DFT results

SnAuY(10-10) surface (P6_3mc), d_slab = 12.2 Å | r²SCAN | N(E) within ~0.2 eV of EF 0.420 states/eV per atom
Ga2AlLi3O6 (C2/m) | MACE-MPA-0 (machine-learned potential) | Hill-averaged shear modulus GH 87.62 GPa | Young's modulus E in the Hill approximation 217.0 GPa | maximum zone-centre phonon frequency ω_max of the modelled cell 590.8 1/cm | E_mix (ref. LiGaO2 and LiAlO2, both R-3m) 2.358 meV/atom | νH 0.238 | longitudinal acoustic velocity (polycrystalline average) 7.582 km/s
SnMg4SiO8 (F-43m) | LDA | volume 10.2 Å³/atom
Al3Lu (P6_3/mmc), Zn-on-Al substitution, 1 of 18 replaced | rev-vdW-DF2 (remark: doubtful: it includes the strain energy of another functional's geometry) | energy of substitution 0.15 eV
NaH (Fm-3m) | HSE06@PBE | computed electronic band gap 4.83 eV
ordered Mg0.2Zn0.8O (R-3m), neutral vacant Mg site, 40-atom supercell, elemental reference states | optB88-vdW (remark: doubtful: it includes the strain energy of another functional's geometry) | formation energy 7.54 eV
Al3ScO6 (Cm) | GGA-PBEsol | mh* (harmonic average over directions) 2.152 m_0
zincblende MgSe(110) surface, d_slab = 4.2 Å | vdW-DF | EA 3.09 eV